Calculated properties

crystal; space group; case; method; remark; result; experiment
free-standing HfO2 slab (parent phase: polar orthorhombic Pca21, orientation: (111), cation layers: 3); -; c as polar axis, positive polar surface functionalized with OH⁻ and negative one with H⁺, areal density 1 per 45 Å² each; r²SCAN on r²SCAN+rVV10 geometries; not checked against measurements; "surface energy (mean of both faces, relative to the crystal and free H2O at 0 K) 1.07 J/m2; energy relative to the bulk monoclinic (P21/c) phase and free H2O at 0 K 559.5 meV per cation; energy of the crystal that it was cut from relative to the bulk monoclinic (P21/c) phase 61.7 meV per cation; energy change from the bare film (per pair of charges put on the faces, taking up H2O, negative if favorable) -2.029 eV"; -
WAl5; P6322; (10-10) surface, outer planes as cut: Al4/Al3W/Al3W/Al4 at depths of 0.0/1.4/2.8/4.2 Å; RPBE//rev-vdW-DF2; not checked against measurements; surface energy (at mid-range chemical potentials) 1.29 J/m2; -
NbSi2 (niobium disilicide); P6_422, #181; (10-11) surface plane, outer planes as cut: Si/NbSi/Nb/NbSi at depths of 0.0/0.5/1.1/1.7 Å; RPBE//rev-vdW-DF2; not checked against measurements; surface energy (at mid-range chemical potentials) 1.92 J/m2; -
free-standing (0001) film of 6 cation layers cut from layered hexagonal (P63/mmc) AlN; -; indexed with a = 3.3 Å, b = 3.3 Å, c = 4.1 Å, no adsorbates; LDA on r²SCAN+rVV10 geometries; not checked against measurements; "surface energy (mean of both faces) 1.11 J/m2; energy relative to the bulk wurtzite (P63mc) phase 394.9 meV per cation; energy of the crystal that it was cut from relative to the bulk wurtzite (P63mc) phase 177.8 meV per cation; magnitude of the difference between its faces' vacuum levels 0.00 eV"; -
a free-standing (111) film of 2 cation layers cut from polar orthorhombic (Pca21) Hf0.5Zr0.5O2; -; polar axis c, Hf and Zr in alternate planes, with 1 × (OH⁻ added on the positive face and H⁺ added on the negative face) per 45 Å² cell; one-shot HSE06 on r²SCAN+rVV10 orbitals and geometries; not checked against measurements; "surface energy (mean of both faces, relative to the crystal and free H2O at 0 K) 0.94 J/m2; energy relative to the bulk monoclinic (P21/c) phase and free H2O at 0 K 730.2 meV per cation; energy of the crystal that it was cut from relative to the bulk monoclinic (P21/c) phase 66.1 meV per cation; energy change from the bare film (per pair of charges put on the faces, taking up H2O, negative if favorable) -1.422 eV"; -
substrate-free TiO2 film (tetragonal rutile, P42/mnm) with (101) orientation and 6 layers of cations; -; double-sided adsorption, 1 NH3 per side per (2×1) cell of 50 Å²; r²SCAN+rVV10; not checked against measurements; surface energy (mean of both faces, relative to the crystal and free NH3 at 0 K) 0.97 J/m2; -
a free-standing (101) film of 8 cation layers cut from polar orthorhombic (Pca21) ZrO2; -; polar axis c, in-plane lattice relaxed, with areas as cut, with 1 × (OH⁻ added on the positive face and H⁺ added on the negative face) per 37 Å² cell; r²SCAN+rVV10; not checked against measurements; "surface energy (mean of both faces, relative to the crystal and free H2O at 0 K) 1.32 J/m2; energy relative to the bulk monoclinic (P21/c) phase and free H2O at 0 K 416.4 meV per cation; energy of the crystal that it was cut from relative to the bulk monoclinic (P21/c) phase 34.8 meV per cation"; -
unsupported (210) nanosheet of 16 cation layers taken from cubic rock-salt MgO (Fm-3m); -; double-sided adsorption, 4 H2O per side per (2×1) cell of 39 Å²; r²SCAN+rVV10; this method missed its lab check; "surface energy (mean of both faces, relative to the crystal and free H2O at 0 K) -0.62 J/m2; energy change from the bare film (per H2O taken up, negative if favorable) -1.637 eV"; -
TiSi (titanium monosilicide); Pnma, #62; (1 1 1) surface plane, outer planes as cut: Si/Ti/Ti/Si at depths of 0.0/0.3/0.5/0.8 Å, axes: 6.5 × 3.6 × 5.0 Å; RPBE//rev-vdW-DF2; not checked against measurements; surface energy 2.04 J/m2; -
NiSi (nickel monosilicide); Pnma, #62; (1 0 2) surface plane, outer planes as cut: Ni/Si/Ni/Si2 at depths of 0.0/0.5/0.6/0.9 Å, axes: 5.2 × 3.4 × 5.6 Å; RPBE//rev-vdW-DF2; not checked against measurements; surface energy 1.69 J/m2; -
RhSi (rhodium silicide); Pnma, #62; (1 1 1) surface plane, outer planes as cut: Rh/Si/Rh/Si at depths of 0.0/0.8/1.0/1.1 Å, axes: 5.6 × 3.1 × 6.4 Å; r²SCAN+rVV10//rev-vdW-DF2; not checked against measurements; surface energy 2.23 J/m2; -
a free-standing (111) film of 5 cation layers cut from cubic (fluorite, Fm-3m) CeO2; -; with 5 H2O taken up on each face per 51 Å² cell; one-shot HSE06 on r²SCAN+rVV10 orbitals and geometries; the same calculation in r2SCAN+rVV10 missed its lab check; "surface energy (mean of both faces, relative to the crystal and free H2O at 0 K) -0.18 J/m2; energy change from the bare film (per H2O taken up, negative if favorable) -0.626 eV"; -
a free-standing (100) film of 6 cation layers cut from rutile (P42/mnm) SnO2; -; at -2% biaxial strain, bare; r²SCAN+rVV10; not checked against measurements; "surface energy (mean of both faces, relative to the equally strained crystal) 1.65 J/m2; energy relative to the bulk rutile (P42/mnm) phase without strain 528.0 meV per cation; energy of the equally strained crystal that it was cut from relative to the bulk rutile (P42/mnm) phase without strain 26.2 meV per cation; magnitude of the difference between its faces' vacuum levels 0.00 eV"; -
CoSi; P213; (201) surface, outer planes as cut: Co/Si/Si/Si at depths of 0.0/0.2/0.4/0.8 Å; rev-vdW-DF2; not checked against measurements; "surface energy (at mid-range chemical potentials) 2.54 J/m2; surface energy (Si-poor limit) 2.69 J/m2; surface energy (Si-rich limit) 2.38 J/m2"; -
a free-standing (10-10) film of 6 cation layers cut from wurtzite (P63mc) ZnO; -; in-plane lattice relaxed, with areas as cut, bare; PBEsol on r²SCAN+rVV10 geometries; not checked against measurements; "surface energy (mean of both faces) 0.98 J/m2; energy relative to the bulk wurtzite (P63mc) phase 172.0 meV per cation; magnitude of the difference between its faces' vacuum levels 0.00 eV"; -
a free-standing (01-12) film of 8 cation layers cut from α (corundum, R-3c) Al2O3; -; indexed on a 4.8 × 4.8 × 13.0 Å cell, with 1 × (O replaced by 2 F) on each face per 24 Å² cell; r²SCAN on r²SCAN+rVV10 geometries; not checked against measurements; "surface energy (mean of both faces, relative to the crystal and free HF and H2O at 0 K) 0.61 J/m2; energy relative to the bulk α (corundum, R-3c) phase and free HF and H2O at 0 K 115.1 meV per cation; energy change from the bare film (per O replaced by 2 F, taking up HF and giving off H2O, negative if favorable) -2.043 eV; magnitude of the difference between its faces' vacuum levels 0.01 eV"; -
Rh2Si; Pnma, #62; (1 0 1) surface plane, outer planes as cut: Rh/Rh/Si/Rh at depths of 0.0/0.8/1.2/1.4 Å, axes: 5.5 × 3.9 × 7.4 Å; optB88-vdW//rev-vdW-DF2; not checked against measurements; surface energy (at mid-range chemical potentials) 2.44 J/m2; -
WSi2 (tungsten disilicide); I4/mmm, #139; (1 0 3) surface plane, axes: 3.2 × 3.2 × 7.9 Å; optB88-vdW//rev-vdW-DF2; not checked against measurements; surface energy 2.38 J/m2; -
IrSi (iridium monosilicide); Pnma, #62; (0 0 1) surface plane, outer planes as cut: Si/Si/Ir/Ir at depths of 0.0/0.8/1.7/2.3 Å, axes: 5.6 × 3.3 × 6.3 Å; r²SCAN+rVV10//rev-vdW-DF2; not checked against measurements; surface energy (at mid-range chemical potentials) 2.82 J/m2; -
RuAl (ruthenium aluminide); Pm-3m, #221; (3 3 -1) surface plane, vicinal of (110), no reconstruction, 2nd-lowest-energy step termination at mid-range μ in PBEsol, lowest CN = 7 (Ru), Al step excess of −0.5 atoms per period over bulk and terrace contributions; RPBE on rescaled PBEsol geometries; not checked against measurements; surface energy (chemical potentials midway between the pure elements' limits) 2.58 J/m2; -
Cu; Fm-3m; (301) surface, unreconstructed, vicinal to (100); DFT (PBEsol); not checked against measurements; surface energy 1.95 J/m2; Cu (Fm-3m): mean surface energy 1.65 J/m²
isolated slab of 6 cation layers cut parallel to the (100) plane of β-Ga2O3 (space group C2/m); -; indexed on a 12.2 × 3.0 × 5.8 Å cell, 2×1 cell, with 1 × (3 O replaced by 2 N) on each face per 35 Å² cell; r²SCAN on r²SCAN+rVV10 geometries; not checked against measurements; "surface energy (mean of both faces, relative to the crystal and free NH3 and H2O at 0 K) 2.76 J/m2; energy relative to the bulk β (C2/m) phase and free NH3 and H2O at 0 K 508.5 meV per cation; energy change from the bare film (per 3 O replaced by 2 N, taking up NH3 and giving off H2O, negative if favorable) 4.615 eV; magnitude of the difference between its faces' vacuum levels 0.00 eV"; -